{"compound": "SrCu2", "space_group": "P6/mmm, No. 191", "method": "r2SCAN meta-GGA", "formation energy [eV per atom]": 0.0}
{"compound": "Na2AgI4", "space_group": "P-1, No. 2", "method": "r2SCAN meta-GGA", "largest atomic moment [μB]": 0.20, "magnetisation [T]": 0.00, "lead of parallel spins over the best other order [meV per magnetic atom]": -20.4}
{"compound": "Cu2Be", "space_group": "P-62m", "system": "no spin", "method": "r2SCAN meta-GGA", "shear modulus [GPa]": 69, "Young's modulus [GPa]": 182}
{"compound": "Li2MgSi", "space_group": "P63mc, No. 186", "method": "r2SCAN meta-GGA", "calculated band gap [eV]": 0.0}
{"compound": "potassium metaborate (KBO2)", "space_group": "Cmc21, No. 36", "method": "HSE06 hybrid DFT", "calculated band gap [eV]": 6.0}
{"compound": "green phase Y-211", "method": "r2SCAN meta-GGA", "net magnetic moment [μB per atom]": 0.0}
{"compound": "lithium tetrahydroxyborate (LiH4BO4)", "space_group": "I-4, No. 82", "method": "r²SCAN+rVV10", "net magnetic moment [μB per atom]": 0.0}
{"compound": "Gd8O5N4H2", "space_group": "R-3m, No. 166", "method": "r2SCAN meta-GGA", "calculated least direct gap [eV]": 2.53}